The (110) face of orthorhombic La2RhPdGe4 (lanthanum rhodium palladium germanide) [Amm2] (4.6 Å film) was studied in HSE06 hybrid DFT, where its theoretical band gap Eg equals 0.0 eV.

Within DFT-LDA, the (0001) face of rhombohedral Ni2Se3 (nickel selenide) [R-3c] (7.8 Å film) is found to have a work function φ of 5.3 eV.